r²SCAN+rVV10 gives Cs2PbI2Br2 (I4/mmm, tetragonal) a nearest neighbours (Pb–Br) of 2.93 Å, a nearest neighbours (Pb–I) of 3.20 Å and a nearest neighbours (Cs–I) of 3.79 Å. r2SCAN meta-GGA gives the bismuth cadmium iridium oxide BiCdIrO6 (P-31c, trigonal) an electron mass (in the ab plane) of 0.60 m_e. HSE06 hybrid DFT predicts that Sb3SeBr7 (P3m1, trigonal) has a theoretical band gap of 2.33 eV. r²SCAN shifted to the HSE06 gap predicts that cesium pertechnetate (Pnma, orthorhombic) has an onset of direct absorption at 1 per μm of 5.13 eV, a theoretical onset above band gap of 0.04 eV, an onset of direct absorption at 10 per μm of 5.21 eV, a direct absorption at 589 nm of 0.00 per μm and an efficiency of an ideal solar cell 0.5 μm thick by direct absorption of 0.0 %.